We ran DFT (LDA) on Sc2Mn2Ni3Ru in Fmmm, no. 69 and found that its net moment is 1.04 μB per atom. We ran HSE03 on CuAuF4 in C2/m, no. 12 and found that its net moment is 0.00 μB per atom. We ran MS1 on MnIr3 in P4/mmm, no. 123 (+0.75% (110) biaxial strain) (remark: not the ground state) and found that its net moment is 0.00 μB per atom. When MnAl in Pm-3m (+1% biaxial strain in the (111) plane) is calculated with SCAN+rVV10, the net moment is 1.67 μB per atom.